{"formula": "the gas-phase ion-pair formation e⁻ + Si2H5(NiPr2) → SiH3SiHN(CH(CH3)2)2⁺ + H⁻ + e⁻", "case": "parent molecule: (diisopropylamino)disilane", "xc": "CCSD(T)//ωB97X-D3(BJ)", "remark": "not checked against measurements", "reaction threshold energy from thermochemistry at 0 K [eV]": 8.68}
{"formula": "the gas-phase dissociative ionization e⁻ + AlMe(NCO) → AlMe + NCO⁺ + 2 e⁻", "xc": "r2SCAN-D4//ωB97X-D3(BJ)", "remark": "not checked against measurements", "reaction threshold energy from thermochemistry at 0 K [eV]": 15.73}
{"formula": "dissociative electron attachment to gas-phase SiOFBr yielding O⁻ and SiFBr", "xc": "B2GP-PLYP-D3(BJ)//ωB97X-D3(BJ)", "remark": "not checked against measurements", "reaction threshold energy from thermochemistry at 0 K [eV]": 4.03}
{"formula": "CrO(NH₂)₂⁻ formation by electron attachment to gas-phase CrO₂(NH₂)₂ with loss of a neutral oxygen atom", "xc": "CCSD(T)//ωB97X-D3(BJ)", "remark": "not checked against measurements; a large triples correction; a structure keeps a stray imaginary mode", "reaction threshold energy from thermochemistry at 0 K [eV]": 4.09}
{"formula": "gas-phase dissociative ionization e⁻ + MoCp2(OMe) → MoCp2 + OCH3⁺ (rearranged) + 2 e⁻", "xc": "PBE0-D3(BJ)//ωB97X-D3(BJ)", "remark": "not checked against measurements", "reaction threshold energy from thermochemistry at 0 K [eV]": 9.89}
{"formula": "gas-phase electron-impact dissociative ionization MoO₂Cl₂(OH₂) + e⁻ → H₂O⁺ + MoO₂Cl₂ + 2e⁻", "xc": "PBE0-D3(BJ)//ωB97X-D3(BJ)", "remark": "not checked against measurements", "reaction threshold energy from thermochemistry at 0 K [eV]": 12.70}
{"formula": "gas-phase EI fragmentation pathway H₃PO₃ + e⁻ → PO(OH)₂ + H⁺ + 2e⁻", "case": "parent molecule: phosphonic acid", "xc": "B2GP-PLYP-D3(BJ)//ωB97X-D3(BJ)", "remark": "not checked against measurements", "reaction threshold energy from thermochemistry at 0 K [eV]": 17.44}
{"formula": "gas-phase ion-pair formation e⁻ + Al(NMe2) → Al⁺ + NMe2⁻ + e⁻", "xc": "PBE0-D3(BJ)//ωB97X-D3(BJ)", "remark": "not checked against measurements", "reaction threshold energy from thermochemistry at 0 K [eV]": 9.29}
{"formula": "gas-phase ion-pair formation e⁻ + GeCl2(thf) → GeCl2⁻ + THF⁺ + e⁻", "case": "thf: tetrahydrofuran", "xc": "PBE0-D3(BJ)//ωB97X-D3(BJ)", "remark": "not checked against measurements", "reaction threshold energy from thermochemistry at 0 K [eV]": 8.36}
{"formula": "electron-impact fragmentation of NbFCl₃ gas into the cation NbCl₃⁺ and the atomic anion F⁻", "xc": "r2SCAN-D4//ωB97X-D3(BJ)", "remark": "not checked against measurements", "reaction threshold energy from thermochemistry at 0 K [eV]": 10.27}
{"formula": "gas-phase dissociative ionization e⁻ + Hhfac → CF3C(O)CHC(CF2)OH + F⁺ + 2 e⁻", "case": "parent molecule: hexafluoroacetylacetone (enol)", "xc": "ωB97M-V//ωB97X-D3(BJ)", "reaction threshold energy from thermochemistry at 0 K [eV]": 22.25}
{"formula": "the gas-phase dissociative ionization e⁻ + BCl(NEt2) → BCl⁺ + NEt2 + 2 e⁻", "xc": "PBE0-D3(BJ)//ωB97X-D3(BJ)", "remark": "not checked against measurements", "reaction threshold energy from thermochemistry at 0 K [eV]": 13.55}
{"formula": "gas-phase EI fragmentation pathway CH₂FCF₃ + e⁻ → CF₃CHF + H⁺ + 2e⁻", "case": "parent molecule: 1,1,1,2-tetrafluoroethane", "xc": "B2GP-PLYP-D3(BJ)//ωB97X-D3(BJ)", "remark": "this method's mean absolute error is over its lab check's limit", "reaction threshold energy from thermochemistry at 0 K [eV]": 17.81}
{"formula": "TaCl₂Br₂⁺ formation from gas-phase TaCl₃Br₂ (e⁻ + TaCl₃Br₂ → TaCl₂Br₂⁺ + Cl + 2e⁻)", "xc": "PBE0-D3(BJ)//ωB97X-D3(BJ)", "remark": "not checked against measurements", "reaction threshold energy from thermochemistry at 0 K [eV]": 10.59}
{"formula": "electron-impact fragmentation of OsOF₂ gas into the cation OsOF⁺ and the atomic anion F⁻", "xc": "CCSD(T)//ωB97X-D3(BJ)", "remark": "not checked against measurements; some of this molecule's thresholds have a large triples correction; a ground state's spin is unsure", "reaction threshold energy from thermochemistry at 0 K [eV]": 10.96}
{"formula": "PtO⁺ formation from gas-phase PtOCl (e⁻ + PtOCl → PtO⁺ + Cl + 2e⁻)", "xc": "ωB97M-V//ωB97X-D3(BJ)", "remark": "not checked against measurements; a ground state's spin is unsure; spin-contaminated", "reaction threshold energy from thermochemistry at 0 K [eV]": 12.97}
{"formula": "the gas-phase dissociative ionization e⁻ + HfO(OH) → HfO⁺ + OH + 2 e⁻", "xc": "PBE0-D3(BJ)//ωB97X-D3(BJ)", "remark": "not checked against measurements", "reaction threshold energy from thermochemistry at 0 K [eV]": 12.52}
{"formula": "the gas-phase dissociative electron attachment e⁻ + RhF(NH2) → RhF + NH2⁻", "xc": "r2SCAN-D4//ωB97X-D3(BJ)", "remark": "not checked against measurements; a ground state's spin is unsure; an electronic state is unsure", "reaction threshold energy from thermochemistry at 0 K [eV]": 2.43}
{"formula": "the gas-phase dissociative electron attachment e⁻ + InCl2(NSi2H6) → InCl2⁻ + NSi2H6", "xc": "PBE0-D3(BJ)//ωB97X-D3(BJ)", "remark": "not checked against measurements", "reaction threshold energy from thermochemistry at 0 K [eV]": -0.16}
{"formula": "the gas-phase dissociative ionization e⁻ + SiMe(OMe)2 → Si(OMe)2⁺ + CH3 + 2 e⁻", "xc": "PBE0-D3(BJ)//ωB97X-D3(BJ)", "remark": "not checked against measurements", "reaction threshold energy from thermochemistry at 0 K [eV]": 10.24}
{"formula": "the gas-phase ion-pair formation e⁻ + ZnFI → ZnF⁺ + I⁻ + e⁻", "xc": "B2GP-PLYP-D3(BJ)//ωB97X-D3(BJ)", "remark": "not checked against measurements", "reaction threshold energy from thermochemistry at 0 K [eV]": 9.73}
{"formula": "ionizing electron–CoCl(CO)₂ collision in the gas phase that yields the CoCl(CO) cation, a neutral CO fragment and 2 free electrons", "xc": "CCSD(T)//ωB97X-D3(BJ)", "remark": "not checked against measurements; a large triples correction", "reaction threshold energy from thermochemistry at 0 K [eV]": 9.85}
{"formula": "gas-phase dissociative ionization e⁻ + TiCp(OMe)3 → Ti(OMe)3 + Cp⁺ + 2 e⁻", "xc": "r2SCAN-D4//ωB97X-D3(BJ)", "remark": "not checked against measurements", "reaction threshold energy from thermochemistry at 0 K [eV]": 11.27}
{"formula": "SeCl₃⁺ formation from gas-phase SeCl₄ (e⁻ + SeCl₄ → SeCl₃⁺ + Cl + 2e⁻)", "xc": "ωB97M-V//ωB97X-D3(BJ)", "remark": "not checked against measurements", "reaction threshold energy from thermochemistry at 0 K [eV]": 9.87}